Computed values

At the one-shot HSE06 on r²SCAN+rVV10 orbitals and geometries level, an unsupported (001) nanosheet comprising 6 cationic layers of m-ZrO₂ (P21/c) (2×1 cell, bare, doped with 1 Y for Zr and 1 interstitial H per 54 Å² cell, dopants in the middle layers) (remark: not checked against measurements) shows an energy of solution with bixbyite Y₂O₃ and H₂O as reactants and monoclinic ZrO₂ as product of 0.183 eV per Y.

According to LDA on r²SCAN+rVV10 geometries, an unsupported w-GaN(0001) film (P6_3mc, 7 cation layers) (2×2 cell, with 3 × (OH⁻ added on the positive face and H⁺ added on the negative face), doped with 1 Y for Ga per 35 Å² cell, dopants in the outermost cation layer at the polarization's positive face) (remark: not checked against measurements) has a solution energy (taking up rock-salt YN and giving off wurtzite GaN) of -1.490 eV per Y.

According to r²SCAN on r²SCAN+rVV10 geometries, a free-standing 6-cation-layer film of hexagonal P-3m1 La₂O₃ with (0001) faces (indexed on a 3.9 × 3.9 × 6.1 Å cell, 2×2 cell, bare, doped with 1 Y for La per 53 Å² cell, dopants in the middle layers) (remark: not checked against measurements) has a solution energy (taking up bixbyite Y2O3 and giving off hexagonal La2O3) of 0.380 eV per Y and a magnitude of the change in the vacuum-level step ΔE_vac due to doping of 0.12 eV.